{"formula": "bare Rh(111)", "case": "Cl atom (bonded to Ga, and to Rh of the surface; one of 2 alike) of intact adsorbed GaCl3, coverage 1.01 per nm²", "xc": "r2SCAN on r2SCAN+rVV10 geometries", "remark": "at best metastable, as a reacted form is lower", "Bader charge of Cl (ground state) [e]": -0.50, "Bader charge of Cl (with the core hole, counting its charge) [e]": 0.00, "adsorbate's gain of Bader electrons with the core hole (which overstates the charge transfer)": 0.63}